- VIr6Rh (space group P4/mmm), Fe substituting for Ir (next to 8 Ir and 4 Rh), 1 in 24: vdW-DF2 electronic DOS in a window of about ±0.4 eV centered on the Fermi energy 0.963 states/eV per atom, spin polarization near E$_F$ -2.37 %, net μ$_{spin}$ per cell 2.559 μ_B, maximum atom-resolved spin moment 2.316 μ_B
- W3Al (space group Pm-3n): BEEF-vdW electronic DOS in a window of about ±0.4 eV centered on the Fermi energy 0.396 states/eV per atom
- trigonal Ru$_3$Ir$_2$Co$_5$ (space group No. 156): DFT-PBEsol lattice constant a 2.633 angstrom, lattice parameter c 20.42 angstrom
- RbNaTa2O6 (space group P4/mmm), neutral O vacancy (2-fold site), 30-atom cell: MS-B86bl (remark: doubtful: the moment doesn't fit the electron count, so bands are partly filled on this k-mesh) net μ$_{spin}$ per cell 1.214 μ_B, maximum atom-resolved spin moment 0.181 μ_B
- hexagonal lithium niobite (space group No. 194), substitutional Se impurity at the O site, 25% Se: DFT-HSE06 lattice constant a 3.014 angstrom, lattice parameter c 11.49 angstrom, average bond length at the dopant site (6 nearest neighbors) 2.610 angstrom, per-atom volume change ΔV/V$_0$ 19.99 %
- tetragonal Pt$_2$Ag$_3$ (space group No. 84): vdW-DF3-opt1 electronic DOS in a window of about ±0.2 eV centered on the Fermi energy 0.502 states/eV per atom
- orthorhombic Cs$_2$CuAgO$_2$ (space group No. 69): DFT (LDA) (remark: doubtful) directional harmonic mean hole mass ⟨1/m$_h$*⟩⁻¹ 3.008 m_e
- orthorhombic La$_2$Cu$_3$AuAs$_4$ (space group No. 21), substitutional Zn impurity at the Cu site (4-fold site), 1 in 9: r²SCAN+rVV10 electronic DOS in a window of about ±0.4 eV centered on the Fermi energy 0.241 states/eV per atom